PBE predicts that the (010) surface of In3AsSb2 (space group Imm2) (6.9 Å film) has a CBM depth below vacuum of 4.32 eV.
r2SCAN+rVV10 predicts that the neutral copper vacancy (V$_{Cu}$) (site 4 of 5) in Cu$_7$Zn (space group P2/m, No. 10) (32-atom cell) has a near-Fermi-level density of states (DOS, window half-width ≈ 0.4 eV) of 0.297 states/eV per atom.
PBEsol gives the CsMn$_2$P$_2$ (101) surface (space group I4/mmm, No. 139) (10.9 Å film) a near-Fermi-level density of states (DOS, window half-width ≈ 0.2 eV) of 0.592 states/eV per atom, a near-E$_F$ spin polarization of -39.96 % and a largest on-site spin moment of 2.926 μB.
PBEsol gives Ge$_2$SnN$_4$ (space group Pm, No. 6) an average bond length from Sn to its 4 closest atoms of 2.013 Å.
revPBE gives a freestanding sheet of ordered AsSbSe$_{0.5}$Te$_{2.5}$ a calculated energy band gap of 0.33 eV.
r2SCAN gives ordered VSnS$_3$Te$_{0.5}$Se$_{0.5}$ (space group P3m1, No. 156) a near-Fermi-level density of states (DOS, window half-width ≈ 0.4 eV) of 0.341 states/eV per atom, a near-E$_F$ spin polarization of 76.46 % and a largest on-site spin moment of 1.372 μB.
HSE06 predicts that chalcopyrite copper gallium diselenide (space group I-42d, No. 122) has a calculated energy band gap of 1.45 eV. In experiments on it, the band gap is 1.6 eV.
LDA predicts that a neutral F interstitial in WMo3Se8 (space group P-6m2) (36-atom cell) (remark: doubtful) has a total magnetization of the cell of 0.002 μB and a largest on-site spin moment of 0.001 μB.